DFT results

formula & symmetry & method & result \\
\hline
K2Nd2PaSe6 & C2/m & r²SCAN+rVV10 & E$_{form}$ -1.9 eV atom⁻¹ \\
C15b NdMgNi$_4$ & - & r²SCAN & imaginary part of the interband dielectric function at 0.5 eV 66; imaginary part of the interband dielectric function at 0.75 eV 67; imaginary part of the interband dielectric function at 1 eV 52; imaginary part of the interband dielectric function at 1.25 eV 33; imaginary part of the interband dielectric function at 1.5 eV 30; imaginary part of the interband dielectric function at 2 eV 17 \\
C18H8Ag3N3O3 & C2/c & r²SCAN+rVV10 & occupation n_4d per Ag atom 9.8; silver 4d band centre (filled states only, valence band top at zero) -2.65 eV; occupation n_2p per C atom 2.8; carbon 2p band centre (filled states only, valence band top at zero) -5.00 eV; occupation n_2p per O atom 4.5; oxygen 2p band centre (filled states only, valence band top at zero) -3.63 eV \\
Sc4SiTe3 & I4/mmm & r²SCAN & Sc–Si nearest-neighbor distance 2.62 Å; Sc–Te nearest-neighbor distance 2.88 Å \\
triclinic C$_{16}$H$_{38}$N$_4$O$_4$ & P-1, no. 2 & r²SCAN+rVV10 & occupation n_2p per N atom 4.2; nitrogen 2p band centre (filled states only, valence band top at zero) -4.47 eV \\
tetragonal Cu1 Ga4 La2 Ni3 & P-4m2, no. 115 & r²SCAN & N_5d(E$_F$) of La in states/(eV·La atom) 0.91; N_4f(E$_F$) of La in states/(eV·La atom) 0.090; N_3d(E$_F$) of Ni in states/(eV·Ni atom) 0.60; N_3d(E$_F$) of Cu in states/(eV·Cu atom) 0.15; N_4s(E$_F$) of Ga in states/(eV·Ga atom) 0.055; N_4p(E$_F$) of Ga in states/(eV·Ga atom) 0.66 \\
monoclinic Au1 Fe1 La4 & C2/c, no. 15 & r²SCAN & E$_{form}$ -0.2 eV atom⁻¹ \\
triclinic C$_{13}$H$_{18}$N$_4$O$_3$S & P-1, no. 2 & r²SCAN+rVV10 & hole eff. mass (8° from [101]) 3.0 m_0; hole effective mass at 25° from the normal to the bc plane 13 m_0; effective mass of holes at 9° to the ac-plane normal 24 m_0 \\